Calculated properties

According to r2SCAN+rVV10, triclinic C17H23Cl2N3O2Zn (P1, no. 1) has an electron band mass of 6.50 m₀. At the r2SCAN meta-GGA level, monoclinic Na4LiReO6 (C2/m, no. 12) shows an electron band mass of 2.20 m₀. At the r2SCAN+rVV10 level, triclinic (NH4)2Zn(H2P2O7)2·2H2O (P-1, no. 2) shows an electron band mass of 0.51 m₀. At the r2SCAN+U+rVV10 level, rhombohedral CsKNi2Cl8 (R-3, no. 148) shows an electron band mass of 17.00 m₀. At the r2SCAN+rVV10 level, triclinic C23H40N2O5 (P1, no. 1) shows an electron band mass of 22.00 m₀. According to r2SCAN+rVV10, orthorhombic Sr2ZnBiSb (Cmc2_1, no. 36) has an electron band mass of 0.23 m₀. According to r2SCAN+rVV10, trigonal Ba3Se2S (P-3m1, no. 164) has an electron band mass of 0.43 m₀. According to r2SCAN+U, monoclinic KBa2V2F11 (C2/m, no. 12) has an electron band mass of 25.00 m₀. At the r2SCAN+rVV10 level, rhombohedral ordered Hg0.25Cd0.75Br2 (R-3m, no. 166) shows an electron band mass of 0.40 m₀. At the r2SCAN+U level, triclinic Zn2MnTaO6 (P1, no. 1) shows an electron band mass of 1.20 m₀. According to r2SCAN+rVV10, monoclinic K3DyBi2Se6 (C2/m, no. 12) has an electron band mass of 0.52 m₀. At the r2SCAN meta-GGA level, BaPt(AsO4)2 (C2/m) shows an electron band mass of 1.80 m₀.